Within r²SCAN, SnAuU [P6_3/mmc] is found to have an absolute local spin moment on U including SOC of 2.67 μB.
PuMnLiO6 [P-31c] was studied in r²SCAN, where its absolute local spin moment on Mn including SOC equals 2.40 μB, its absolute local spin moment on Pu including SOC equals 1.17 μB and its net spin moment with SOC equals 3.94 μB per formula unit.
SnHf2La [Cmcm] was studied in r²SCAN, where its absolute local spin moment on La including SOC equals 0.21 μB.
Within r²SCAN+U, UAlBaO5 [C2/c] is found to have an absolute local spin moment on U including SOC of 0.82 μB.
CuTl2F4 [I4/mmm] was studied in r²SCAN+U, where its absolute local spin moment on Cu including SOC equals 0.79 μB.
PaRb2I2Cl4 [I4/mmm] was studied in r²SCAN+rVV10, where its absolute local spin moment on Pa including SOC equals 0.85 μB.
MnCu2TlS4 [I-42m] was studied in r²SCAN, where its absolute local spin moment on Mn including SOC equals 3.92 μB and its net spin moment with SOC equals 4.00 μB per formula unit.
Within r²SCAN, GaAuTi [P6_3/mmc] is found to have an absolute local spin moment on Ti including SOC of 0.86 μB.
Within r²SCAN, Zr4MnBi2 [I4/mcm] is found to have an absolute local spin moment on Zr including SOC of 0.28 μB and an absolute local spin moment on Mn including SOC of 2.64 μB.
Within r²SCAN, TcBiBa2O6 [I4/m] is found to have an absolute local spin moment on Tc including SOC of 1.09 μB.
TaNp3U2N6 [C2/m] was studied in r²SCAN, where its absolute local spin moment on U including SOC equals 0.25 μB, its absolute local spin moment on Np including SOC equals 2.67 μB and its net spin moment with SOC equals 10.13 μB per formula unit.
CoPt [Cm] was studied in r²SCAN, where its absolute local spin moment on Co including SOC equals 2.17 μB, its absolute local spin moment on Pt including SOC equals 0.39 μB and its net spin moment with SOC equals 2.41 μB per formula unit.
Within r²SCAN+U, SnMnSbO6 [C2/c] is found to have an absolute local spin moment on Mn including SOC of 3.48 μB and a net spin moment with SOC of 4.00 μB per formula unit.
Within r²SCAN, Ni6CoW2 [C2/m] is found to have an absolute local spin moment on Co including SOC of 1.02 μB.
Within r²SCAN, WFeCo2 [Fm-3m] is found to have an absolute local spin moment on Fe including SOC of 3.10 μB, an absolute local spin moment on Co including SOC of 1.70 μB and a net spin moment with SOC of 6.31 μB per formula unit.
Within r²SCAN+U, LiGaNpCl6 [P42nm] is found to have an absolute local spin moment on Np including SOC of 2.75 μB and a net spin moment with SOC of 2.88 μB per formula unit.
Co5TaTi4 [P4/mmm] was studied in r²SCAN, where its absolute local spin moment on Ti including SOC equals 0.25 μB, its absolute local spin moment on Ta including SOC equals 0.18 μB and its net spin moment with SOC equals 5.53 μB per formula unit.
Within r²SCAN, AmCuSe2 [P3m1] is found to have an absolute local spin moment on Am including SOC of 5.82 μB and a net spin moment with SOC of 5.86 μB per formula unit.
PtFeMo2 [P4/mmm] was studied in r²SCAN, where its absolute local spin moment on Fe including SOC equals 2.23 μB.
MnRu5Ir6 [Cmmm] was studied in r²SCAN, where its absolute local spin moment on Mn including SOC equals 3.55 μB.
PuGeF7 [P21] was studied in r²SCAN, where its absolute local spin moment on Pu including SOC equals 4.23 μB and its net spin moment with SOC equals 4.85 μB per formula unit.
Within r²SCAN+rVV10, PuAc2Na3Te6 [C2/m] is found to have an absolute local spin moment on Pu including SOC of 4.81 μB and a net spin moment with SOC of 4.87 μB per formula unit.
Within r²SCAN+U, PuPbF6 [R-3m] is found to have an absolute local spin moment on Pu including SOC of 3.35 μB and a net spin moment with SOC of 3.84 μB per formula unit.
FeBi2CaO6 [R3] was studied in r²SCAN+U, where its absolute local spin moment on Fe including SOC equals 3.94 μB.
Within r²SCAN+rVV10, SnNpCsSe3 [P2_1/m] is found to have an absolute local spin moment on Np including SOC of 3.58 μB and a net spin moment with SOC of 3.88 μB per formula unit.
Within r²SCAN, MnBi2S4 [C2/m] is found to have an absolute local spin moment on Mn including SOC of 4.30 μB.
AmKBr3 [Cmcm] was studied in r²SCAN+rVV10, where its absolute local spin moment on Am including SOC equals 6.44 μB and its net spin moment with SOC equals 6.87 μB per formula unit.
Within r²SCAN+U, Ca2TaWO6 [P21/c] is found to have an absolute local spin moment on W including SOC of 1.40 μB.
Gd2CaPo4 [P2/m] was studied in r²SCAN+rVV10, where its absolute local spin moment on Gd including SOC equals 7.02 μB.
Within r²SCAN, HfV4In [F-43m] is found to have an absolute local spin moment on V including SOC of 0.99 μB.
OsU3Cs2O12 [R-3m] was studied in r²SCAN, where its absolute local spin moment on Os including SOC equals 1.20 μB.
Sn2Ga3CoLa3 [P-62m] was studied in r²SCAN, where its absolute local spin moment on Co including SOC equals 1.03 μB and its net spin moment with SOC equals 0.65 μB per formula unit.